Calculated properties

When tricarbonyl(trimethylenemethane)ruthenium adsorbed on a full inhibitor layer of 1,2-ethanedithiol (bound by ethanedithiol → C2H5S2* + ½ H2; 3.2 per nm²), less one molecule per cell, on clean ruthenium (0001) surface (cell footprint 1.57 nm², gas pressure set to 10 Pa) is calculated with transition-state theory on r²SCAN+rVV10 (remark: not checked against measurements; the inhibitors move aside, over an unknown barrier; with estimated vibrations), the log10 of the fractional coverage of physisorbed or chemisorbed intact molecules in equilibrium with the gas at 250 °C, not counting reactions is 0.0.
We ran transition-state theory on r²SCAN+rVV10 on tetrakis(ethylmethylamido)hafnium adsorbed on a full inhibitor layer of butanethiol (bound by BuSH → C4H9S* + ½ H2; 6.1 per nm²), less one molecule per cell, on clean tungsten (110) surface (cell footprint 1.48 nm², gas pressure set to 10 Pa) (remark: not checked against measurements; the reference layer relaxed to a lower form; with estimated vibrations) and found that its log10 of the fractional coverage of physisorbed or chemisorbed intact molecules in equilibrium with the gas at 250 °C, not counting reactions is -10.6.
When tetrakis(dimethylamido)hafnium adsorbed on a full inhibitor layer of CF3C2H4SH (bound by CF3C2H4SH + OH* → C3H4SF3* + H2O; 3.3 per nm²) on amorphous HfO₂ surface bearing 6.7 OH groups per nm² (cell footprint 1.19 nm², gas pressure set to 10 Pa) is calculated with transition-state theory on r²SCAN+rVV10 (remark: not checked against measurements; one patch of a glass that a learned potential made; with estimated vibrations), the log10 of the fractional coverage of physisorbed or chemisorbed intact molecules in equilibrium with the gas at 250 °C, not counting reactions is -8.4.
When MoCl5 adsorbed on a full inhibitor layer of benzaldehyde (bound by benzaldehyde → benzaldehyde*; 2.2 per nm²), less one molecule per cell, on bare TiN(100) (1.78 nm² cell, gas at 10 Pa) is calculated with transition-state theory on optB88-vdW//r²SCAN+rVV10 (remark: not checked against measurements; its electronic state is in doubt; the inhibitors move aside, over an unknown barrier; with estimated vibrations), the log10 of the fractional coverage of physisorbed or chemisorbed intact molecules in equilibrium with the gas at 400 °C, not counting reactions is 0.0.
We ran transition-state theory on optB88-vdW//r²SCAN+rVV10 on bis(1-dimethylamino-2-propoxo)nickel adsorbed on a full inhibitor layer of (dimethylamino)trimethylsilane (bound by SiMe3(NMe2) + H* → SiC3H9* + C2H7N; 0.7 per nm²) on SiOCH, modeled as methylated amorphous SiO₂ with 2.8 Si-CH₃ and 1.4 OH per nm² (cell footprint 1.45 nm², gas pressure set to 10 Pa) (remark: not checked against measurements; one patch of a glass that a learned potential made; the slab may have a lower form; with estimated vibrations) and found that its log10 of the fractional coverage of physisorbed or chemisorbed intact molecules in equilibrium with the gas at 250 °C, not counting reactions is -4.4.
We ran transition-state theory on rev-vdW-DF2//r²SCAN+rVV10 on RuO4 adsorbed on amorphous InGaZnO₄ surface bearing 6.9 OH groups per nm² (cell footprint 1.16 nm², gas pressure set to 10 Pa) (remark: not checked against measurements; one patch of a glass that a learned potential made; the slab has a lower form) and found that its log10 of the fractional coverage of physisorbed or chemisorbed intact molecules in equilibrium with the gas at 250 °C, not counting reactions is -7.5.
When HfCl4 adsorbed on a full inhibitor layer of 1-hexene (bound by BuCHCH2 → C6H11* + ½ H2; 2.7 per nm²) on clean copper (111) surface (cell footprint 1.48 nm², gas pressure set to 10 Pa) is calculated with transition-state theory on rev-vdW-DF2//r²SCAN+rVV10 (remark: not checked against measurements; with estimated vibrations), the log10 of the fractional coverage of physisorbed or chemisorbed intact molecules in equilibrium with the gas at 250 °C, not counting reactions is -8.5.
We ran transition-state theory on optB88-vdW//r²SCAN+rVV10 on bis(ethylcyclopentadienyl)ruthenium adsorbed on amorphous Si₃N₄ functionalized with fluorine at 4.3 atoms/nm² and NH at 4.3 groups/nm² (cell footprint 1.16 nm², gas pressure set to 10 Pa) (remark: not checked against measurements; crowded by its periodic images; one patch of a glass that a learned potential made; the slab has a lower form) and found that its log10 of the fractional coverage of physisorbed or chemisorbed intact molecules in equilibrium with the gas at 250 °C, not counting reactions is -3.9.